Formula, Symmetry, Case, Method, Remark, Result
HfSeTe, "Cm, No. 8", "isolated sheet, 1 layer", rVV10, -, density of states within about 0.2 eV of the Fermi energy 0.207 states/eV per atom
PPd6Sb2, "P-62m, No. 189", "(10-10)-oriented surface, 18.0 Å film", optB88-vdW, doubtful: it includes the strain energy of another functional's geometry, surface energy 0.7 J m⁻²
CsKO, C2/m, -, PBEsol, -, shortest interatomic distance d_min 2.604 Å
KAg3ZrSeS3, R3m, -, MACE-MPA-0+D3(BJ) (machine-learned potential), -, Θ_D (elastic) 160.3 K
TiMo3Se8, P-6m2, "neutral Ti interstitial, 36-atom cell", rVV10, "doubtful: the cells may differ in a second way, such as a distortion that only some of them made, so their differences needn't come from the stated change", density of states within about 0.4 eV of the Fermi energy 0.414 states/eV per atom
Ni6PtZn2, "C2/m, No. 12", -, HSE06, doubtful: it includes the strain energy of another functional's geometry, E_form -0.2 eV per atom
Fe5Hf, "F-43m, No. 216", -, r2SCAN, -, lattice parameter a 6.838 Å; crystal density 9.508 g/cm^3; average nearest-neighbor distance 2.551 Å; average distance between Fe and its 6 nearest neighbours 2.501 Å
tetragonal InTe, "I4/mcm, No. 140", "hafnium replacing indium (10-fold site), 1 in 16", PBEsol, doubtful: the cell's symmetry or starting geometry may have kept it from a lower structure, substitution energy 0.2 eV
Ca3CoMnO6, R-3c, -, mBJ, -, largest on-site spin moment 2.736 Bohr magnetons
C3Ge4Si7, "Cm, No. 8", "neutral silicon vacancy (site 7 of 7), 42-atom cell, from the pure elements", TM, doubtful: it includes the strain energy of another functional's geometry, E_form 1.6 eV
FeCo4Ni3B4, Amm2, "Mn substituting for Co (next to 4 B, 2 Co and 9 Ni), 1 in 12", BEEF-vdW, doubtful: it includes the strain energy of another functional's geometry, substitution energy -0.2 eV
skippenite (Bi2Se2Te), "R-3m, No. 166", "zinc replacing bismuth, 1 in 14", r2SCAN+rVV10, -, substitution energy 0.4 eV
Fe3Pt5Co2, P2/m, -, BEEF-vdW, -, E_form -0.2 eV per atom
Hf3MgN, "Cmcm, No. 63", -, BEEF-vdW, -, calculated bandgap energy 0.0 eV
Hf6C3O2, C2/m, -, r2SCAN, doubtful: two programs disagree under PBEsol, E_form -1.7 eV per atom
Li2H2Zn2C2SeO7, "Cm, No. 8", close pair, HSE06, -, lattice parameter a 11.17 Å; lattice parameter b 6.719 Å; unit-cell parameter c 11.50 Å; minimum Se–Se separation 3.154 Å
FeGeNb, "Pnma, No. 62", "(010)-oriented surface, 3.8 Å film", PBEsol, -, E_vac − E_VBM 4.5 eV
C2HfN2Ti3, "R-3m, No. 166", "neutral titanium vacancy (next to 3 C and 3 N), 32-atom cell, from the pure elements", r2SCAN, -, E_form 6.1 eV
GePdSe4, -, "neutral germanium vacancy in a sheet, 36-atom cell", PBEsol, -, E_vac − E_F 5.2 eV
InGa4P4As, R3m, -, PET-OMat-S+D3(BJ) (machine-learned potential), without LO-TO splitting, highest optical phonon frequency at Γ 379 1/cm
C2La2O, "C2/c, No. 15", "(010)-oriented surface, 8.6 Å film", HSE12s, doubtful: it includes the strain energy of another functional's geometry, surface energy 0.8 J m⁻²
N8SeTe3Zr8, "Imm2, No. 44", -, r2SCAN, -, density of states within about 0.4 eV of the Fermi energy 0.071 states/eV per atom; Zr2N2Se–Zr2N2Te mixing energy (P63/mmc endmembers as reference) 8.430 meV per atom
Zr3Cr2N5, C2/m, -, PBEsol, -, lowest zone-centre optic mode frequency (negative when imaginary) 123.9 1/cm
ScMoC2, P63/mmc, -, PET-MAD-S 1.6 (machine-learned potential), -, elastic modulus C44 162.6 GPa; isotropic Poisson ratio (VRH) 0.251; longitudinal wave velocity of the polycrystalline aggregate 8.443 km s⁻¹; transverse acoustic velocity v_T in polycrystalline form 4.871 km s⁻¹; Θ_D (elastic) 722.5 K